With GGA-PBEsol, we obtain for a neutral interstitial helium atom in hexagonal Sc3Cu2Zn3 (space group No. 189) (24-atom cell, from the pure elements) a formation energy of 1.5 eV.

Calculations on a neutral tantalum-on-titanium antisite defect (site 2 of 3) in tetragonal Ti3Ta2NbRu6 (space group No. 107) (24-atom cell, from the pure elements) with r2SCAN+SOC (remark: doubtful: it includes the strain energy of another functional's geometry) yield a formation energy of 1.2 eV.

Calculations on tetragonal Co8Li3ZnGe4 (space group No. 139) with BEEF-vdW (remark: doubtful: it includes the strain energy of another functional's geometry) yield an energy of mixing from Co2ZnGe and Co2LiGe in the P4/mmm structure of -25.59 meV/atom.

With optPBE-vdW, we obtain for Fe substituting for Nb in AlB2-type NbB2 (space group P6/mmm) (1 in 8) (remark: doubtful: this method may have relaxed the cell to another structure than the given one) a density of states within about 0.4 eV of the Fermi level of 0.359 states/eV per atom, a spin polarisation near the Fermi level of -4.60 %, a net spin moment of the cell of 1.567 μB and a largest spin moment on one atom of 1.634 μB.

Calculations on a gallium-on-aluminum substitution in sodalite-type Ca4Al6O13 (1 in 12) with DD-r2SCANH yield a calculated widest gap near the Fermi level of 7.598 eV and a calculated gap between filled and empty levels of 7.598 eV.

With PET-MAD-S 1.6 (machine-learned potential), we obtain for hexagonal Hf2GaN (space group No. 194) a bulk modulus of 152 GPa.

With HSE, we obtain for monoclinic AgIBr2 (100) (space group No. 12) (7.4 Å film) a calculated band gap of 1.8 eV.

Calculations on hexagonal Sc2TiZn6 (10-10) (space group No. 191) (12.8 Å film) with GGA-PBEsol yield a magnetic moment of 0.0 μB per atom.

Calculations on trigonal Mg2Ga2S2Se3 (space group No. 164) with PET-OMat-S+D3(BJ) (machine-learned potential) (remark: without LO-TO splitting) yield a highest zone-center phonon of 446 cm⁻¹.

Calculations on orthorhombic U4SbPN4 (space group No. 65) with PBEsol+SOC yield a magnetic moment of 0.5 μB per atom.

Calculations on orthorhombic Bi2SiO5 (space group No. 36) with GGA-PBEsol yield a volume of 14 Å³ per atom.

With HSE, we obtain for tetragonal Ni8Al (001) (space group No. 139) (7.0 Å film) a calculated band gap of 0.0 eV.

Calculations on a cadmium-on-niobium substitution in A15 Nb3Ir (1 in 24) with rev-vdW-DF2 yield a density of states within about 0.4 eV of the Fermi level of 0.752 states/eV per atom.

With r²SCAN, we obtain for a neutral aluminum-on-titanium antisite defect in orthorhombic TiMo5PtAl (space group No. 25) (32-atom cell, from the pure elements) a formation energy of 0.5 eV.

Calculations on the (001) surface of TiNiP (space group Pnma) (10.3 Å film) with WC yield a work function of 3.4 eV.

Calculations on alpha-Rb2Te (010) (space group No. 62) (8.2 Å film) with HSE yield a mean distance to the nearest neighbour of 3.498 Å, a distance between the film's outermost nuclei of 6.836 Å and a shortest distance between two atoms of 3.444 Å.

With r²SCAN, we obtain for monoclinic Ti4C3Sb (space group No. 12) a lattice constant a of 5.457 Å, a lattice constant b of 3.156 Å, a lattice constant c of 11.87 Å, a density of 5.744 g/cm³, a mean distance to the nearest neighbour of 2.221 Å and a mean distance from Sb to its 6 nearest neighbours of 2.956 Å.

Calculations on orthorhombic MgVO3 (space group No. 63) with r2SCAN+rVV10 yield a largest spin moment on one atom of 0.778 μB.

Calculations on trigonal EuCd2Sb2 (0001) (space group No. 164) (22.3 Å film) with HSE (remark: doubtful) yield an electron affinity of 3.7 eV.

With r²SCAN, we obtain for a thallium-on-mercury substitution in trigonal Mg3HgZn2Te6 (space group No. 156) (1 in 4) a lattice constant a of 4.496 Å, a lattice constant c of 22.36 Å, a mean distance from the doped site to its 4 nearest neighbours of 2.997 Å and a change in volume per atom of 0.922 %.

With PET-OMat-S (machine-learned potential), we obtain for Ta2WN3 (space group P-6m2) a volume of 11 Å³ per atom.

Calculations on a neutral vacant phosphorus site (site 2 of 7) in monoclinic In7AlP7As (space group No. 6) (32-atom cell) with r²SCAN yield a mean outward shift of the defect site's first shell of neighbours of -0.187 Å and a largest shift of a host atom of 0.638 Å.

Calculations on monoclinic Zn2SeTe (010) (space group No. 8) (6.2 Å film) with HSE yield a surface energy of 0.3 J/m².

Calculations on the (001) surface of ErSnGe (space group Cmcm) (4.0 Å film) with GGA-PBEsol yield a calculated band gap of 0.0 eV.